Simulation summary

Compound, Case, Method, Remark, Result
"Ge(100)-(2×1) with 0.5 ML OH and 0.5 ML H, one of each per dimer, every OH on the same side of the dimer row", "reaction O-H* + Ti(NMe2)4 → O-Ti(NMe2)3* + HNMe2 (first ligand exchange), 1.28 nm² cell", r²SCAN+rVV10, -, Ti-O bond length of the newly formed bond in the product 1.82 angstrom
amorphous gallium-zinc oxide (2:1 Ga:Zn), "O atom (bonded to 2 Ga and 1 Zn; 2.83 Å from the defect) at interstitial H (charge -1; as H on metal; nearest metals Ga at 1.7 Å, Ga at 1.8 Å, Zn at 2.7 Å, Zn at 3.0 Å and Ga at 3.1 Å)", HSE06 on r²SCAN geometries, such values missed their lab check; a learned potential made the glass; usually not the lowest form at this charge, C_Q(¹⁷O) 5.61 MHz